Calculated properties

When a neutral missing Co atom in hafnium cobalt arsenide HfCoAs in Pnma (24-atom simulation cell) is calculated with optB86b-vdW, the density of states within about 0.4 eV of the Fermi level is 0.492 states/eV per atom.
When a neutral Ir vacancy (site 2 of 3) in La4Ir3Cu in Pmm2 (32-atom cell, from the pure elements) is calculated with HSE06 (remark: doubtful: it includes the strain energy of another functional's geometry), the formation energy is 0.99 eV.
When a Sn-for-Si substitution in Y4SiPTe2 in P2/m (site fraction 1/4) is calculated with r2SCAN, the density of states within about 0.4 eV of the Fermi level is 0.277 states/eV per atom.
We ran LDA on a (10-10) slab of hafnium nickel germanide HfNiGe in P63mc (14.0-Å-thick slab) and found that its density of states within about 0.2 eV of the Fermi level is 0.481 states/eV per atom.
When a neutral missing Al atom in Mg-Sc-Ru-Al compound MgSc2Ru4Al in P4/mmm (32-atom simulation cell) is calculated with MS1, the density of states within about 0.4 eV of the Fermi level is 0.713 states/eV per atom.
When the yttrium iron germanide YFe2Ge2 in I4/mmm is calculated with vdW-DF2, the density of states within about 0.4 eV of the Fermi level is 0.962 states/eV per atom, the spin polarisation near the Fermi level is -32.37 % and the largest spin moment on one atom is 0.495 μB.
We ran HLE16 on Sn5SSe4 in C2/m (remark: doubtful) and found that its hole mass (harmonic mean over directions) is 0.092 m_e.
When neutral Al on the Fe site in Fe-Ga-Al compound FeGaAl in I4mm (27-atom simulation cell) is calculated with AM05 (remark: doubtful), the net spin moment of the cell is 0.988 μB.
When CoBiAsO5 in P-1 is calculated with r2SCAN, the lattice constant a is 5.243 Å, the lattice constant b is 6.852 Å and the lattice constant c is 6.855 Å.
When the beryllium silver tin sulfide BeAg2SnS4 in I-42m is calculated with PBEsol, the formation energy is -0.43 eV per atom.
We ran PET-OMat-S (machine-learned potential) on neutral Se on the Te site (site 2 of 3) in Fe2Te3Se in Pm (24-atom host supercell, chemical potentials taken from the elemental phases) and found that its formation energy is -0.19 eV.
We ran r²SCAN+rVV10 on a neutral Zr-on-V antisite in ZrVO4F in C2/m (28-atom cell) and found that its net spin moment of the cell is 1 μB and its largest spin moment on one atom is 0.417 μB.
When a neutral missing Te atom in tantalum palladium telluride TaPd6Te in P4/mmm (32-atom host supercell, chemical potentials taken from the elemental phases) is calculated with MACE-MPA-0 (machine-learned potential), the formation energy is 1.21 eV.
When RbMo3Se3 in P63/m is calculated with SevenNet-l3i5 (machine-learned potential), the volume is 25.7 Å³ per atom.
We ran PBEsol on the iridium platinum telluride IrPtTe6 in R-3 and found that its volume is 24.7 Å³ per atom.
We ran PBEsol on the calcium cobalt fluoride CaCoF4 in I41/a and found that its lowest optical phonon at the zone centre (negative if imaginary) is 59.86 cm⁻¹.
We ran HSE06 on a (001) slab of cesium tetrabromogallate in Pnma (10.0-Å-thick slab) and found that its ionization potential is 7.93 eV.
We ran r²SCAN+SOC on Pb substituting for Al (next to 2 Al and 6 Au) in La2Au7Al3 in P2/m (1 in 6) and found that its substitution energy is 1.00 eV.
We ran r2SCAN on In substituting for Zn in Mg2IrZn2 in C2/c (1 in 12) and found that its lattice constant a is 9.728 Å, its lattice constant b is 4.889 Å, its lattice constant c is 7.088 Å, its mean distance from the doped site to its 12 nearest neighbours is 2.874 Å and its change in volume per atom is 1.737 %.
We ran LDA on a (100) slab of CrAsTe in Pca21 (9.4-Å-thick slab) and found that its net magnetic moment is 1.00 μB per atom.
We ran OFR2 on CrAu6In in P4/mmm (remark: not the ground state) and found that its density of states within about 0.4 eV of the Fermi level is 0.408 states/eV per atom, its spin polarisation near the Fermi level is 6.90 % and its largest spin moment on one atom is 3.818 μB.
We ran r2SCAN on a Li-for-Zn substitution in Ti-Au-Zn compound TiAu3Zn2 in P4/mmm (site fraction 1/8) and found that its substitution energy is -0.73 eV.
When a neutral missing Hf atom in hafnium titanium nitride HfTi2N3 in P4/nmm (48-atom host supercell, chemical potentials taken from the elemental phases) is calculated with PBEsol, the formation energy is 2.91 eV.
When a F-for-O substitution (next to 1 Cd and 3 Sn) in cadmium tin zinc oxide CdSn2ZnO4 in Pm (site fraction 1/16) is calculated with r²SCAN+rVV10+SOC, the calculated widest gap near the Fermi level is 0.558 eV and the calculated gap between filled and empty levels is 0.000 eV.